Calculated properties

| Formula | Space group | System | Theory | Remark | Result |
|---|---|---|---|---|---|
| Ba₂CaO₃ | No. 71 | - | rigid-ion Morse (force field) | - | volume 18.2 Å³ per atom |
| copper metasilicate | No. 51 | -3% uniaxial strain along [010] | rMS-RPBEl | not the ground state | largest spin moment on one atom 0.690 μB |
| HgAlSI | P3m1 | - | HSE06 hybrid DFT | - | computed band gap 1.59 eV |
| K2GeClBr3 | Immm | on the lattice of Rb2GeClBr3 | HSE06 hybrid DFT | without LO-TO splitting | highest zone-center phonon 121 cm⁻¹ |
| stannite-type copper zinc germanium selenide | - | +1% biaxial strain in the (001) plane | GGA-PBEsol | - | energy relative to the unstrained cell 1.020 meV/atom; mean in-plane stress, positive in tension 0.757 GPa |
| LaZrPd₂Ge₂ | No. 164 | - | optPBE-vdW | - | density of states within about 0.2 eV of the Fermi level 0.555 states/eV per atom |
| RbBeCl3 | Cmc21 | +2.4% uniaxial strain along [001], other dimensions held | r2SCAN meta-GGA | - | static dielectric constant 5.5 |
| ordered Ga₀.₂₅Al₀.₇₅Sb₀.₂₅As₀.₇₅ | No. 160 | - | AM05 | - | computed band gap 0.53 eV |
| Pt₃Sn₂Pb | No. 155 | - | N12 | - | volume 20.8 Å³ per atom |
| ZrGe₅Ta₂C₂ | No. 139 | - | GGA-PBEsol | - | volume 15.5 Å³ per atom |
| Co₂AlGe₂ | No. 164 | -1% biaxial strain in the (0001) plane | PET-OMat-S (machine-learned potential) | - | energy relative to the unstrained cell 2.119 meV/atom; mean in-plane stress, positive in tension -2.524 GPa |
| ordered In₀.₇₅Al₀.₂₅As₀.₂₅Sb₀.₇₅ | No. 8 | - | GGA-PBEsol | - | shear modulus (Hill average) 23.17 GPa; Young's modulus (Hill average) 59.81 GPa; highest zone-centre vibration of the computed cell 308.8 cm⁻¹; Poisson's ratio (Hill average) 0.291; Vickers hardness (empirical estimate) 3.498 GPa; longitudinal speed of sound in a polycrystal 3.831 km/s |